- MgScZrIr (space group F-43m), (110) surface, 18.8 Å film: SCAN+rVV10 (remark: doubtful: it includes the strain energy of another functional's geometry) surface energy 1.12 J/m²
- HfIn2 (space group I41/amd, #141): SevenNet-l3i5 (machine-learned potential) elastic constant C44 26.76 GPa, Poisson's ratio (Hill average) 0.396, longitudinal speed of sound in a polycrystal 3.297 km/s, transverse speed of sound in a polycrystal 1.368 km/s, elastic Debye temperature 164.0 K